Computed values

ordered WSe$_{1.5}$Te$_{0.5}$ (space group P3m1, no. 156), ε$_{biax}$ = -1.5% in the (0001) plane; r2SCAN+rVV10 (remark: without LO-TO splitting); highest zone-center phonon frequency: 308 cm-1